{"compound": "Sr5CaSn3", "space_group": "Imm2", "method": "HSE06", "calculated lowest direct bandgap [eV]": 0.92}